First-principles data

We ran PBEsol on GaInZnTe2Se2 (C2) and found that its longitudinal speed of sound in a polycrystal is 3.267 km/s, its transverse speed of sound in a polycrystal is 1.831 km/s and its elastic Debye temperature is 199.5 K.